Simulation summary

Within r2SCAN+SOC, Nb3W2Mo (P2/m) is found to have a V/N of 16.8 A^3/atom.
Within MACE-MPA-0 (machine-learned potential), Mg₃Cd₃S₄Se₂ (P3m1, trigonal) (remark: without LO-TO splitting) is found to have a highest optical phonon frequency at Γ of 347 cm^-1.
Within PBEsol+SOC, Au₂HfYGe₂ (P-3m1, trigonal) is found to have a D(E) averaged from about 0.2 eV below to about 0.2 eV above EF of 0.562 states/eV per atom.
Within PET-OMAD-S (machine-learned potential), Pt₄SiGe₃ (Cm, monoclinic) (remark: without LO-TO splitting) is found to have a highest optical phonon frequency at Γ of 374 cm^-1.
Within r2SCAN, Cu4SnSb (P4/mmm) is found to have a D(E) averaged from about 0.2 eV below to about 0.2 eV above EF of 0.331 states/eV per atom.
Within PBEsol, Al₃Ga₂P₃Sb₂ (Imm2, orthorhombic) (remark: without LO-TO splitting) is found to have a highest optical phonon frequency at Γ of 422 cm^-1.
Within r2SCAN, Al₃Ag (P2/c, monoclinic) is found to have a cell parameter a of 4.969 Å, a unit-cell edge length b of 5.766 Å, a unit cell dimension c of 4.871 Å, a volumetric mass density of 4.790 g cm⁻³, an average distance from each atom to its closest neighbor of 2.797 Å and a β (conventional cell) of 110.3 °.
AlMgPt₆ (Fm-3m, cubic) was studied in WC, where its E_form equals -0.64 eV/atom.
InNi₂IrC (P4/mmm, tetragonal) was studied in HSE06, where its V/N equals 12.3 A^3/atom.
Al₂Mo₃Si₄ (C2, monoclinic) was studied in PBEsol, where its electron-phonon coupling strength λ equals 0.430 and its electronic mean free path ℓ at 300 K equals 4.685 nm.
WCu5 (Cmmm) was studied in r2SCAN, where its V/N equals 12.3 A^3/atom.
Within r2SCAN, TiNiAl2 (P4/mmm) is found to have a C13 of 104.2 GPa, a C33 of 200.3 GPa, a C44 of 121.1 GPa, a νH of 0.248, a longitudinal wave velocity of the polycrystalline aggregate of 7.296 km/s and a transverse wave speed cT in a polycrystalline solid of 4.223 km/s.
Within HSE06+D3(BJ), CuC₄N₂H₄Cl₂ (C2/m, monoclinic) (at 6 GPa) is found to have a lowest zone-centre optic mode frequency (negative when imaginary) of 126.2 cm^-1.
Within TM, AlScSr₂O₆ (Fm-3m, cubic) is found to have an E_form of -2.86 eV/atom.
Within HISS, LaSeO₃F (P2₁/m, monoclinic) (remark: without LO-TO splitting) is found to have a highest optical phonon frequency at Γ of 916 cm^-1.
Within PBEsol, Sc₆O (P-31m, trigonal) (at 1.5 GPa) (remark: without LO-TO splitting) is found to have a highest optical phonon frequency at Γ of 389 cm^-1.
GaFe (Cmcm, orthorhombic) was studied in r2SCAN+rVV10 (remark: not the ground state), where its D(E) averaged from about 0.2 eV below to about 0.2 eV above EF equals 0.428 states/eV per atom, its average Fermi velocity equals 4.839 10⁵ m/s, its electron spin polarization in an energy window around EF equals -39.13 % and its largest on-site spin moment equals 2.529 μ_B.
Within vdW-DF3-opt1, BiTi₂Zr₂Sb (I4mm, tetragonal) is found to have a theoretical band gap of 0.00 eV.
Ni₂ScCaAs₂ (P-3m1, trigonal) (in the CaYNi₂As₂ lattice) was studied in MS1, where its D(E) averaged from about 0.2 eV below to about 0.2 eV above EF equals 0.517 states/eV per atom.
RhNa₂CsCl₆ (R-3, rhombohedral) (at 2 GPa) was studied in PBEsol, where its V/N equals 26.8 A^3/atom.
Within LDA, MoWTaAg (Pmmm, orthorhombic) is found to have a D(E) averaged from about 0.2 eV below to about 0.2 eV above EF of 0.804 states/eV per atom and an average Fermi velocity of 4.126 10⁵ m/s.
SnGaPdLa (R3m, rhombohedral) (in the LaPdGaAl lattice) was studied in MS2, where its theoretical band gap equals 0.00 eV.
Within r2SCAN, PtTa (P4/mmm, tetragonal) is found to have a V/N of 16.1 A^3/atom.
Within PBEsol, HfCu₂Ba₂Se₅ (C2/m, monoclinic) is found to have a Hill shear modulus of 27.19 GPa, a Young's modulus (Voigt–Reuss–Hill average) of 69.45 GPa, an ω_max(Γ) of the simulation cell of 211.9 cm^-1, a νH of 0.277, a longitudinal wave velocity of the polycrystalline aggregate of 3.609 km/s and a transverse wave speed cT in a polycrystalline solid of 2.004 km/s.
Cu2Sb-type MnAlGe (P4/nmm) (+1% uniaxial strain along [001]) was studied in r2SCAN (remark: without LO-TO splitting), where its highest optical phonon frequency at Γ equals 333 cm^-1.
Within r2SCAN, zinc-blende magnesium telluride is found to have a νH of 0.338, a longitudinal wave velocity of the polycrystalline aggregate of 3.878 km/s, a transverse wave speed cT in a polycrystalline solid of 1.919 km/s and a Debye characteristic temperature from elastic data of 198.5 K.
Ag₂Ti₂ScIn (I4mm, tetragonal) was studied in PBEsol+SOC, where its net magnetic moment μ equals 0.25 μB/atom.
barium thiosilicate (P2₁/m, monoclinic) (in the Sr₂SiS₄ lattice) was studied in HSE06, where its theoretical minimum direct band gap equals 3.908 eV.
PbB₂Se₂S₂ (C2, monoclinic) was studied in LDA (remark: doubtful), where its mh* (harmonic average over directions) equals 0.901 m_e.
Within PBEsol, B₂NP (I-42d, tetragonal) is found to have a V/N of 8.5 A^3/atom.
Within B3LYP+SOC, barium monoaluminate (P6₃22, hexagonal) (uniaxially strained by -1.5% along [1-100]) (remark: without LO-TO splitting) is found to have a highest optical phonon frequency at Γ of 953 cm^-1.
Ti₂Nb₂TaN₅ (P3m1, trigonal) was studied in r2SCAN, where its ab-plane electron-phonon resistivity at 300 K equals 46.84 μΩ·cm, its phonon-limited resistivity along the c axis at 300 K equals 284.2 μΩ·cm, its electron-phonon coupling strength λ equals 0.617 and its electronic mean free path ℓ at 300 K equals 4.159 nm.